Computed values

DFT (r2SCAN) gives Ti2VIr (space group Ama2) an electrons per atom (filled shells, Ti 3d) of 3.0, a band centre from the Fermi level (filled shells, Ti 3d) of -1.63 eV, an electrons per atom (filled shells, V 3d) of 3.9, a band centre from the Fermi level (filled shells, V 3d) of -1.50 eV, an electrons per atom (filled shells, Ir 5d) of 7.9 and a band centre from the Fermi level (filled shells, Ir 5d) of -3.37 eV.
r²SCAN+U+rVV10 shifted to the HSE06 gap predicts that MoTlRbBr6 (space group P-31c, No. 163) has a refractive index at long wavelengths of 2.14, an electronic permittivity of 4.56, a refractive index at 589 nm of 2.17, a birefringence at long wavelengths of 0.213, a birefringence at 589 nm of 0.071 and an onset of direct absorption at 1 per μm of 1.38 eV.
DFT (r2SCAN) gives IrCo2Si (space group F-43m, No. 216) a reflectance (450 nm) of 56 %, a reflectance (550 nm) of 51 %, a reflectance (633 nm) of 45 % and a reflectance (650 nm) of 44 %.
r²SCAN+U shifted to the HSE06 gap predicts that MnGeTeO6 (space group P-31c, No. 163) has an onset of direct absorption at 1 per μm of 4.10 eV, a computed onset above band gap of 0.75 eV, an onset of direct absorption at 10 per μm of 4.85 eV, a direct absorption at 589 nm of 0.00 per μm and an efficiency of an ideal solar cell 0.5 μm thick by direct absorption of 0.4 %.
DFT (r2SCAN) gives Pd4ScSr2Ge3 (space group P-4m2, No. 115) a nearest neighbours (Pd–Ge) of 2.52 Å, a nearest neighbours (Sc–Pd) of 2.68 Å and a nearest neighbours (Sr–Ge) of 3.30 Å.
DFT (r2SCAN) gives Fe4NaSb12 (space group Im-3, No. 204) a states at Fermi level with spin-orbit coupling of 0.36 per eV per atom.
DFT (r2SCAN) gives Fe3Rh3Pd2 (space group Immm) an electrons per atom (filled shells, Fe 3d) of 6.4, a band centre from the Fermi level (filled shells, Fe 3d) of -4.05 eV, an electrons per atom (filled shells, Rh 4d) of 8.4, a band centre from the Fermi level (filled shells, Rh 4d) of -3.00 eV, an electrons per atom (filled shells, Pd 4d) of 9.3 and a band centre from the Fermi level (filled shells, Pd 4d) of -3.20 eV.
r²SCAN+rVV10 gives C14H18O6 (space group P-1, No. 2) an elastic constant (C24) of -19.9 GPa, an elastic constant (C25) of 13.6 GPa, an elastic constant (C26) of -12.7 GPa, an elastic constant (C34) of -14.9 GPa, an elastic constant (C35) of 8.9 GPa and an elastic constant (C36) of -8.3 GPa.
hybrid DFT (HSE06) gives Na2AgNiBr6 (space group P1) a computed least direct gap of 0.85 eV.
DFT (r2SCAN) predicts that ZrIrAl (space group P-62m) has a volume of 17.4 Å³ per atom.
DFT (r2SCAN) gives Ca2Mn7P4 (space group Pmn21) a states at the Fermi level of 0.68 per eV per atom.
DFT (r2SCAN) gives Zn2Na2O3 (space group P43212, No. 96) a distance to the next valence band of 0.00 eV.